formula, case, functional, remark, "a_iso (119Sn, atom with the most spin, q = +3) [MHz]"
O vacancy with added 2 H near the interface of amorphous Al2O3 on SnO(001), at a depth of 2.7 Å in the SnO from interface 1, HSE06+D3(BJ), one site in one model; the passivant doesn't stay bonded at the defect; this method missed its lab check, 177.6